[PET-OMAD-S (machine-learned potential)] Mg2CdN2 [I4/mmm, #139]: elastic constant C44 = 46.90 GPa, Poisson's ratio (Hill average) = 0.251, longitudinal speed of sound in a polycrystal = 6.387 km/s, transverse speed of sound in a polycrystal = 3.681 km/s, elastic Debye temperature = 520.2 K
[r²SCAN+rVV10] L12 Ni3Ge, Mn dopant on a Ge site, 1/8 substitution: substitution energy = 0.54 eV
[DFT-r2SCAN] Ti2Rh [I4/mmm]: volume = 15.2 Å³ per atom
[DFT-HSE06] Ge9C [Cm, #8], neutral Ge vacancy (site 4 of 5), Ge-rich limit, 30-atom supercell (remark: doubtful: it includes the strain energy of another functional's geometry): defect formation energy = 2.82 eV
[DFT-r2SCAN] MnHfAs2 [P-3m1, #164], Si dopant on an As site (next to 3 Hf and 3 Mn), 1/16 substitution: density of states within about 0.4 eV of the Fermi level = 0.318 states/eV per atom, spin polarisation near the Fermi level = 2.59 %, largest spin moment on one atom = 4.158 μB
[MACE-MPA-0 (machine-learned potential)] Ba3LaTi4O12 [P4/mmm, #123], neutral O vacancy (site 1 of 3), 40-atom supercell, elemental reference states: defect formation energy = 5.96 eV
[DFT-HSE06] Cd3Tl2Sb3 [P-1]: calculated widest gap near the Fermi level = 0.391 eV, calculated gap between filled and empty levels = 0.391 eV
[r²SCAN+D3(BJ)] Ca4PtAu(101) [P4/mmm, #123], 4.0 Å thin film: calculated band gap = 0.00 eV
[DFT-PBEsol] hexagonal BaTiO3, Na dopant on a Ba site (site 1 of 2), 1/6 substitution: net spin moment of the cell = 0.996 μB, largest spin moment on one atom = 0.195 μB
[DFT-HSE06] Li2CoGeS4 [Pc, #7]: calculated widest gap near the Fermi level = 2.994 eV, calculated gap between filled and empty levels = 2.994 eV, largest spin moment on one atom = 2.585 μB
[DFT-r2SCAN] NbAu2 [P6/mmm], Mn substituting for Nb, 1 in 9 (remark: doubtful): substitution energy = 0.34 eV
[DFT (LDA)] YScSe2 [R3m, #160] (remark: doubtful: it includes the strain energy of another functional's geometry): energy of formation = -1.80 eV per atom
[HSE06+D3(BJ)] In2Te3 [P1, #1], Sn dopant on an In site (4-fold site), 1/14 substitution (remark: doubtful): calculated widest gap near the Fermi level = 0.499 eV [observed: undoped In2Te3 (sphalerite, high-temperature, F-43m): band gap 1.0 eV (298 K, approximate)]
[DFT-PBEsol] HfP2S6 [Fdd2, #43], Te dopant on a P site, 1/8 substitution: net spin moment of the cell = 1 μB, largest spin moment on one atom = 0.149 μB
[DFT-PBEsol] RuRh2Pt [I-4m2, #119]: energy of formation = 0.00 eV per atom
[optPBE-vdW] CeCuOTe(101) [P4/nmm, #129], 11.1 Å thin film: net moment = 0.25 μB per atom
[DFT-HSE06] Ti2Ni(110) [I4/mmm, #139], 12.6 Å thin film: work function = 3.88 eV
[HISS] Ga3AlSe4 [P63mc, #186], neutral Se vacancy (site 3 of 4), supercell of 48 atoms: calculated widest gap near the Fermi level = 1.072 eV, calculated gap between filled and empty levels = 1.072 eV
[DFT-HSE06] Ti2VO6 [P42/mnm]: calculated gap between filled and empty levels = 2.231 eV, largest spin moment on one atom = 0.844 μB
[DFT-r2SCAN] YWN3(010) [Pmc21, #26], 5.9 Å thin film: electron affinity = 3.74 eV
[DFT-HSE06] Tl3InSc4O8 [Pm, #6]: calculated band gap = 2.53 eV
[HSEsol] Hf3Sn2Se5Te5 [P1], neutral Se interstitial, 30-atom cell: density of states within about 0.4 eV of the Fermi level = 0.202 states/eV per atom
[r²SCAN+D3(BJ)] HfPt4S2Se8 [Cm], sheet, 2 layers: cleavage energy = 0.37 J/m²
[DFT-PBEsol] MgTi2O4 [R3m, #160], S dopant on an O site (site 4 of 4), 1/16 substitution: density of states within about 0.4 eV of the Fermi level = 0.510 states/eV per atom